When Y₂HfS₅ (space group Pnma) is calculated with G0W0@r2SCAN, the calculated band gap by G0W0 is 2.33 eV. We ran G0W0@r2SCAN on Mg₃TiO₂(BO₃)₂ (space group Pmc2₁) and found that its calculated band gap by G0W0 is 5.33 eV.